Formula, Space group, Case, expt., Method, Result
Rh2CoGe, I4/mmm, -, -, vdW-DF2, density of states within about 0.2 eV of the Fermi energy 0.995 states/eV per atom; average band velocity magnitude at EF 2.658 10⁵ m/s; spin polarization near EF -36.53 %; maximum atom-resolved spin moment 1.659 Bohr magnetons
strontium magnesium iron oxide Sr3MgFe2O9, "P3m1, No. 156", -, -, HSE06, density ρ 5.324 g cm⁻³; mean nearest-neighbour distance 2.009 angstrom; lattice parameter a 5.413 angstrom; unit-cell parameter c 6.672 angstrom; average nearest-neighbor distance at the 12-coordinate Sr site 2.714 angstrom
intermetallic RePd5, "Cmmm, No. 65", (001) plane strained biaxially by +1.2%, -, optB88-vdW, density of states within about 0.2 eV of the Fermi energy 0.939 states/eV per atom
titanium indium germanide Ti2InGe, "P4/mmm, No. 123", -, -, vdW-DF2, theoretical energy band gap 0.0 eV
magnesium aluminum phosphide Mg3Al2P4, "C2/c, No. 15", -, -, mTASK, 50th-percentile optical transition energy 6.293 eV
SrGaSiH, "P3m1, No. 156", +2.4% biaxial (10-10) strain at constant perpendicular cell length, -, evGW0@r2SCAN, theoretical energy band gap 1.1 eV
Na2LiWO3Br3, "R3, No. 146", -, -, PET-OMAD-S (machine-learned potential), volume 19 Å^3/atom
Sc4In3N7, I4/mmm, I4/mmm order with 57% unlike pairs, -, HSE06, density ρ 6.204 g cm⁻³; mean nearest-neighbour distance 2.258 angstrom; lattice parameter a 3.220 angstrom; unit-cell parameter c 32.12 angstrom
calcium indium cadmium chloride CaIn2CdCl6, "R3, No. 146", -, -, PBEsol, ΔHf -1.4 eV atom⁻¹
Pd6SbTe2, "I4mm, No. 107", under an applied pressure of 10 GPa, -, r2SCAN, volume change -7.568 %
NiAg2CuSn2, Immm, -, -, PBEsol, volume 17 Å^3/atom
intermetallic PtAl5, "P-3m1, No. 164", lattice fixed to that of NiAl5, -, LDA, density of states within about 0.2 eV of the Fermi energy 0.355 states/eV per atom
cerium gallate, "R-3c, No. 167", -, CeGaO3 (perovskite): density 7.333 g/cm³ (from unit-cell volume), PBEsol, density ρ 7.434 g cm⁻³; mean nearest-neighbour distance 2.048 angstrom; lattice parameter a 5.505 angstrom; unit-cell parameter c 13.16 angstrom; average nearest-neighbor distance at the 3-coordinate Ce site 2.359 angstrom
ZnInPSe, "R3m, No. 160", -, -, PBEsol, isotropic shear modulus μ (Hill approximation) 29.60 GPa; Hill-averaged Young's modulus 77.14 GPa; elastic stiffness constant C11 112.4 GPa; elastic stiffness constant C12 45.57 GPa; elastic stiffness constant C13 38.19 GPa
barium titanium hydride BaTiH4, "R-3m, No. 166", -, -, r2SCAN, elastic stiffness constant C33 148.2 GPa; elastic stiffness constant C44 44.96 GPa; Poisson's ratio (Voigt–Reuss–Hill average) 0.288; longitudinal sound velocity vl (polycrystalline) 4.689 km s⁻¹; transverse sound velocity vt of the polycrystalline aggregate 2.559 km s⁻¹; Debye temperature derived from elastic moduli 373.6 K
Ge2SnS3, P-3m1, -, -, PET-MAD-S 1.6 (machine-learned potential), isotropic shear modulus μ (Hill approximation) 34.17 GPa; Hill-averaged Young's modulus 85.41 GPa; elastic stiffness constant C11 99.13 GPa; elastic stiffness constant C12 27.11 GPa; elastic stiffness constant C13 43.56 GPa; elastic stiffness constant C33 85.27 GPa